Calculated properties

Q: What does r²SCAN give for rhombohedral Ba1 Ca2 Mo2 O12 Sr3 (R3m)?
A: The average ion-clamped dielectric constant is 4.32.

Task: estimate the r²SCAN result for SrGa2O4 (Ama2).
Answer: average ion-clamped dielectric constant 3.15

Task: estimate the r²SCAN result for cubic O7 P2 Th1 (Pa-3).
Answer: average ion-clamped dielectric constant 2.47

Q: What does r²SCAN give for Ba2InAlO5 (P63/mmc)?
A: The average ion-clamped dielectric constant is 3.53.

Q: What does r²SCAN give for rhombohedral Ge1 Nb1 O12 P3 (R3c)?
A: The average ion-clamped dielectric constant is 3.11.

Q: What does r²SCAN give for orthorhombic O7 Sc3 Ta1 (C2221)?
A: The average ion-clamped dielectric constant is 4.69.

Q: What does r²SCAN give for tetragonal La4 N5 Y1 (I4)?
A: The average ion-clamped dielectric constant is 9.23.

Task: estimate the r²SCAN result for SrAg2GeSe2S2 (C2).
Answer: average ion-clamped dielectric constant 6.59

Experimentally, LiTaO3 (R3c) has an electronic permittivity of 4.73 (single crystal, at 500 nm, in the basal plane, square of index near 500 nm, not long-wavelength limit).
Task: estimate the r²SCAN result for paraelectric LiTaO3.
Answer: average ion-clamped dielectric constant 4.90

Q: What does r2SCAN+rVV10 and r2SCAN give for alpha-As2Te3 (C2/m)?
A: The average ion-clamped dielectric constant is 29.61.

Task: estimate the r²SCAN result for TiFeRhAl (F-43m).
Answer: average ion-clamped dielectric constant 35.82

In experiments on As2Se3 (phase not stated), the electronic permittivity is 10.5 (along a, 300 K).
Q: What does r2SCAN+rVV10 and r2SCAN give for As2Se3 (R-3m)?
A: The average ion-clamped dielectric constant is 27.82.

Q: What does r²SCAN give for tetragonal Hf1 O4 Ti1 (I-4m2)?
A: The average ion-clamped dielectric constant is 4.94.

Task: estimate the r²SCAN result for La3NbO7 (C2221).
Answer: average ion-clamped dielectric constant 4.59

As measured, O2 Si1 (amorphous) has an electronic permittivity of 2.13.
Task: estimate the r²SCAN result for orthorhombic O2 Si1 (Ibam).
Answer: average ion-clamped dielectric constant 2.34

Q: What does r²SCAN give for orthorhombic Bi3 Ga1 O6 (Cmc21)?
A: The average ion-clamped dielectric constant is 5.62.